First-principles data

Formula & Case & Theory & Remark & Result \\
\hline
gas-phase reaction AlMe2Cl + HF → AlMe2F + HCl & - & r²SCAN-D4//PBE0-D3(BJ) & not checked against measurements; the saddle lies below the separated products; the reactants first form a complex; the barrier from the reactants' complex may be much higher & single-step enthalpy of the transition state relative to separated reactants at 298 K -53.9 kJ mol⁻¹ \\
Ru (0001), bare & reaction triazole → C2H2N3* + H* (by N-H scission; triazole = 1,2,4-triazole), cell footprint 1.01 nm², gas pressure set to 10 Pa & transition-state theory on r²SCAN+rVV10 & this method missed its lab check on sticking probabilities; with estimated vibrations & log10(r_net / s⁻¹) per site at 150 °C, competing reactions neglected 4.5; log10(r_net / s⁻¹) per site at 250 °C, competing reactions neglected 4.4; log10(r_net / s⁻¹) per site at 350 °C, competing reactions neglected 4.4; log10(r_net / s⁻¹) per site at 450 °C, competing reactions neglected 4.4 \\
low-density a-InGaZnO4 model with ρ = 5.53 g·cm⁻³ & Ga atom (bonded to 5 O; 3.84 Å from the defect) at interstitial H (charge -1; as a hydroxyl; nearest metals Zn at 2.4 Å, Zn at 2.4 Å, Ga at 2.5 Å, In at 2.9 Å and Ga at 2.9 Å) & HSE06 on r²SCAN geometries & such values missed their lab check; a learned potential made the glass; metals trap two of the electrons, and in HSE06 such forms are almost never as stable as charge +1; includes a lasting rearrangement of the glass & ⁷¹Ga C_Q 13.3 MHz \\
the gas-phase dissociative electron attachment e⁻ + MnOBr → MnBr + O⁻ & - & r²SCAN-D4//ωB97X-D3(BJ) & not checked against measurements & minimum energy thermochemically required for the reaction at 0 K 2.76 eV \\
c-silicon & vacancy-Li pair (V_{Si}–Li_{i}), spin-polarized, total moment 2 μB at charge state -1 and 1 μB at charge state -2 & HISS & the spin is unsure; such values missed their lab check & E_rel (q = -1, from the q = -2 geometry) 0.20 eV; HR factor, q = -1, starting at the q = -2 geometry 8.5; accepting-mode phonon energy ħΩ for charge state -1, along the -1/-2 configuration coordinate 24 meV; E_rel (q = -2, from the q = -1 geometry) 0.20 eV; HR factor, q = -2, starting at the q = -1 geometry 8.0; accepting-mode phonon energy ħΩ for charge state -2, along the -1/-2 configuration coordinate 25 meV \\
bare, unpassivated (-111) surface of the monoclinic polymorph of HfO2 & F atom (bonded to C, and to Hf of the surface) of intact adsorbed CF4, adsorbed at an areal density of 0.76/nm² & PBEsol ΔSCF on r²SCAN+rVV10 geometries & not checked against measurements & chemical shift ΔEb of the fluorine 1s binding energy relative to fluorine bonded to carbon in CF4 vapour -0.63 eV \\
low quartz (silica) & substitutional As on the Si site, charge 0, spin 1/2, about C2 symmetry, nucleus: Si with 4 O at 1.60 to 1.62 Å, 4.55 Å from the atom with the most spin, mean of 2 alike & DD-PBE0 on HSE06 geometries & this charge is never the stable one & Voronoi atomic spin population ρ 0.000 electrons \\
CH3OH(ads) → CH2OH(ads) + H(ads) on Al-terminated γ-TiAl(110) & - & optB88-vdW//rev-vdW-DF2 & not checked against measurements & ΔrE for separately adsorbed species 0.03 eV \\